Simulation summary

| compound | functional | remark | valence offset (film less substrate) [eV] | conduction offset (film less substrate) [eV] | measured |
|---|---|---|---|---|---|
| gadolinium scandate (100) (Pnma)/copper indium sulfide (110) (I-42d) junction | r²SCAN+rVV10 with HSE06 band edges | 4f levels left out | -2.40 | 2.70 | - |
| magnesium cyanamide (01-12) (R-3m)/CsHgF3 (100) (Pm-3m) junction | r²SCAN+rVV10 with HSE06 band edges | - | 1.73 | 4.43 | - |
| Fm-3m MgO(100) on R-3m B6As(10-11) | r²SCAN+rVV10 with HSE06 band edges | - | 0.575 | 3.88 | - |
| gallium oxide (100) (C2/m)/silver aluminum selenide (101) (I-42d) junction | r²SCAN+rVV10 with HSE06 band edges | - | -2.67 | -0.816 | - |
| P-3c1 Mg4Nb2O9(0001) on R-3c Ga2O3(0001) | r²SCAN+rVV10 with HSE06 band edges | - | -0.636 | -0.0248 | - |
| germanium dioxide (10-11) (P3_121)/Ba4Sb2O (001) (I4/mmm) junction | r²SCAN+rVV10 with HSE06 band edges | - | -4.04 | 0.440 | - |
| strontium disulfide (112) (I4/mcm)/YAG (110) (Ia-3d) junction | r²SCAN+rVV10 with HSE06 band edges | - | 3.27 | -0.597 | - |
| F-43m TiNiSn(110) on I-42d AgAlSe2(101) | r²SCAN+rVV10 with HSE06 band edges | - | 1.18 | -0.533 | - |
| copper gallium sulfide (101) (I-42d)/sodium selenide (111) (Fm-3m) junction | r²SCAN+rVV10 with HSE06 band edges | - | 0.320 | -0.443 | - |
| Bi2Al4O9 (010) (Pbam)/copper gallium sulfide (101) (I-42d) junction | r²SCAN+rVV10 with HSE06 band edges | - | -1.82 | -0.149 | - |
| HgCdTe2 (112) (P-4m2) [zincblende (110)]/silicon (110) (Fd-3m) junction, fit 2 | r²SCAN+rVV10 with HSE06 band edges | - | -0.428 | -1.11 | - |
| R-3m RbLuSe2(0001) on P-3m1 MgCl2(0001) | r²SCAN+rVV10 with HSE06 band edges | - | 6.98 | 2.63 | - |
| zinc selenide (110) (F-43m)/copper indium diselenide (110) (I-42d) junction | r²SCAN+rVV10 with HSE06 band edges | - | -0.634 | 0.966 | the interface of ZnSe with CuInSe2: valence band offset = 0.7 eV (in size, ZnSe on CuInSe2, photoemission), conduction band offset = 0.84 eV (ZnSe's edge is the higher, from XPS valence offset and band gaps) |
| BaMg2Bi2 (0001) (P-3m1)/magnesium titanate (01-12) (R-3) junction, fit 2 | r²SCAN+rVV10 with HSE06 band edges | - | 4.49 | -0.205 | - |
| Sr3BiN (110) (Pm-3m)/copper indium diselenide (101) (I-42d) junction | r²SCAN+rVV10 with HSE06 band edges | - | 0.668 | 0.651 | - |
| titanium dioxide (112) (I4_1/amd)/platinum diphosphide (110) (Pa-3) junction | r²SCAN+rVV10 with HSE06 band edges | - | -2.66 | -0.824 | - |
| tin(IV) fluoride (001) (I4/mmm)/zinc selenide (100) (F-43m) junction | r²SCAN+rVV10 with HSE06 band edges | - | -5.57 | -2.36 | - |
| iron diarsenide (101) (Pnnm)/barium zirconate (100) (Pm-3m) junction | r²SCAN+rVV10 with HSE06 band edges | - | 2.68 | -0.673 | - |
| lithium hydride (100) (Fm-3m)/indium phosphide (100) (F-43m) junction, fit 2 | r²SCAN+rVV10 with HSE06 band edges | - | -1.09 | 1.49 | - |
| F-43m GaN(111)A on Pmc21 AlInN2(010) [wurtzite (10-10)] | r²SCAN+rVV10 with HSE06 band edges | - | -0.112 | 0.377 | - |
| silicon (110) (Fd-3m)/BiAlO3 (11-20) (R3c) junction | r²SCAN+rVV10 with HSE06 band edges | - | 2.76 | 0.196 | - |
| niobium pentoxide (100) (C2/c)/RbAgO (101) (I4/mmm) junction | r²SCAN+rVV10 with HSE06 band edges | - | -2.11 | -0.888 | - |
| gallium selenide (0001) (P-6m2)/silicon (111) (Fd-3m) junction, fit 2 | r²SCAN+rVV10 with HSE06 band edges | - | -0.504 | 0.161 | the interface of Si with GaSe: valence band offset = 0.74 eV (Si's edge is the higher, amorphous Si on cleaved GaSe, photoemission), conduction band offset = 0.2 eV (GaSe's edge is the higher, amorphous Si on cleaved GaSe, photoemission) |
| copper aluminum ditelluride (110) (I-42d)/dicalcium silicide (011) (Pnma) junction | r²SCAN+rVV10 with HSE06 band edges | - | -0.501 | 0.934 | - |
| RuGe (100) (P2_13)/HgCdO2 (11-1) (C2/m) junction | r²SCAN+rVV10 with HSE06 band edges | - | 1.47 | 0.166 | - |
| bismuth selenide (0001) (R-3m)/zinc selenide (111)A (F-43m) junction | r²SCAN+rVV10 with HSE06 band edges | - | -0.707 | -2.83 | - |
| gallium antimonide (110) (F-43m)/yttrium fluoride (010) (Pnma) junction | r²SCAN+rVV10 with HSE06 band edges | - | 6.29 | -3.41 | - |
| C2/c YNbO4(010) on P42/mnm TiO2(100) | r²SCAN+rVV10 with HSE06 band edges | - | -0.582 | 1.23 | - |
| lithium cyanamide (100) (I4/mmm)/GST (0001) (P-3m1) junction | r²SCAN+rVV10 with HSE06 band edges | - | -1.24 | 3.35 | - |
| SnF3 (110) (Fm-3m)/tungsten diselenide (0001) (P6_3/mmc) junction | r²SCAN+rVV10 with HSE06 band edges | - | -2.75 | -0.191 | - |
| magnesium molybdate (110) (C2/m)/beryllium oxide (10-10) (P6_3mc) junction | r²SCAN+rVV10 with HSE06 band edges | - | -0.627 | -5.11 | - |
| thorium(IV) phosphide (110) (I-43d)/molybdenum diselenide (0001) (P6_3/mmc) junction | r²SCAN+rVV10 with HSE06 band edges | - | 0.285 | -0.570 | - |